Compound; Space group; Case; Functional; Remark; Result
AlTa₇N₈; Fm-3m, no. 225; -; r2SCAN; -; "minimum aluminum–nitrogen bond distance d_min 1.99 angstrom; minimum tantalum–nitrogen bond distance d_min 2.18 angstrom"
HfS₂; R-3m, no. 166; P_{S} defect, on the 6c site with fractional coordinates (0, 0, 0.38); HSE06; -; "(3+/-) thermodynamic transition level above the valence band edge 0.88 eV; (3+/-) thermodynamic transition level below the conduction band edge 0.94 eV"
WMoSe₄; Cmm2, no. 35; Vac_{Mo} defect; HSE06; further charges may be stable; "(0/-) thermodynamic transition level above the valence band edge 0.50 eV; (0/-) thermodynamic transition level below the conduction band edge 1.00 eV; (-/2-) thermodynamic transition level above the valence band edge 0.95 eV; (-/2-) thermodynamic transition level below the conduction band edge 0.54 eV; (2-/3-) thermodynamic transition level above the valence band edge 1.41 eV; (2-/3-) thermodynamic transition level below the conduction band edge 0.09 eV"
(0001) GaSiSe surface; R-3m, no. 166; outermost layer Se, subsurface Ga; r2SCAN+rVV10; -; displacement of surface selenium atoms away from the middle of the slab 0.00 angstrom
(001) MgZr₂O₅ surface; Cmcm, no. 63; outermost layer a half layer of MgO, subsurface O, from the bulk band edges; r2SCAN; -; valence band maximum below the vacuum level 6.38 eV
Sr3V2H2O5; Immm; (001) surface, ending in O over Sr, from the bulk band edges; HSE06; -; conduction band minimum below the vacuum level 0.52 eV
Al₄CO₄; Cmc2₁, no. 36; N_{O} defect, 4a (0, 0.2, 0.84), allowed μi giving the lowest defect ΔHf; r2SCAN with HSE06 band edges; -; formation energy with the Fermi level at midgap 2.31 eV
NbO(AsO4); P4/n; interstitial As; HSE06; -; "(5+/3+) thermodynamic transition level above the valence band edge 2.46 eV; (5+/3+) thermodynamic transition level below the conduction band edge 2.38 eV; (3+/+) thermodynamic transition level above the valence band edge 3.57 eV; (3+/+) thermodynamic transition level below the conduction band edge 1.26 eV"
Ba2SrWO6; C2/m; K on Ba's site; HSE06; -; "(+/-) thermodynamic transition level above the valence band edge 1.01 eV; (+/-) thermodynamic transition level below the conduction band edge 3.29 eV"
(11-21) ScCo₃Si₂ surface; P6/mmm, no. 191; outermost layer a half layer of Co, subsurface ScCo₂Si₂; r2SCAN; -; direction-averaged surface stress (tensile positive) 2.6 N/m
(20-1) Ag₂Ga₂Se₃S surface; C2, no. 5; outermost layer Se, subsurface Ga and, on the other side, outermost layer Ag, subsurface S; r2SCAN; -; "averaged surface energy E_surf 0.39 J/m²; average tensile surface stress (τ11 + τ22)/2 -0.1 N/m"
Ga₄SnS₇; Pc, no. 7; Ga_{Sn} defect; r2SCAN with HSE06 band edges; further charges may be stable; "(+/-) thermodynamic transition level above the valence band edge 1.46 eV; (+/-) thermodynamic transition level below the conduction band edge 1.78 eV"